formula & space group & theory & shear modulus [GPa] & Young's modulus E [GPa] \\
\hline
orthorhombic KBa$_3$AgHgBi$_2$ & Pmm2, no. 25 & r2SCAN+rVV10 & 17 & 41 \\
rhombohedral Zr$_5$C$_4$O & R$\bar{3}$m, no. 166 & r2SCAN meta-GGA & 154 & 374 \\
Cs2GaORbS2 & P21/c & r2SCAN meta-GGA & 11 & 27 \\
tetragonal Ta$_6$Nb$_4$O$_7$ & I4/mmm, no. 139 & r2SCAN meta-GGA & 104 & 275 \\
monoclinic MnFe$_2$O$_5$ & C2/c, no. 15 & r2SCAN+U & 100 & 257 \\
MgGa2SiN4 & I-42m & r2SCAN meta-GGA & 111 & 280 \\
layered α-LiAlO$_2$ & - & r2SCAN+rVV10 & 119 & 286 \\
trigonal Ga$_3$AlTeSe$_3$ & P3m1, no. 156 & r2SCAN+D4 & 17 & 43 \\
orthorhombic PtSnS & Pca2$_1$, no. 29 & r2SCAN+rVV10 & 69 & 177 \\
orthorhombic PrAuAl & Pnma, no. 62 & r2SCAN meta-GGA & 35 & 92 \\
trigonal Lu$_5$Zr$_2$TiN$_8$ & P$\bar{3}$m1, no. 164 & r2SCAN meta-GGA & 151 & 366 \\
Cu3O4 & P21/c & r2SCAN+U & 54 & 137 \\
orthorhombic La$_3$Ti$_2$Ge$_2$Si$_2$N$_{11}$ & Pba2, no. 32 & r2SCAN meta-GGA & 65 & 165 \\
ZnSc2B6 & Cmmm & r2SCAN meta-GGA & 152 & 359 \\
orthorhombic ZnFeO$_2$ & Fdd2, no. 43 & r2SCAN+U & 27 & 76 \\
Mg2SnSe4 & Pnma & r2SCAN+rVV10 & 24 & 61 \\